Calculated properties

Sr7CaNi2S12 in R32 | optPBE-vdW | theoretical band gap 0.46 eV
MgSi2O5 in Cmcm, (001) surface, 4.8 Å film | hybrid DFT (HSE06) | theoretical band gap 4.68 eV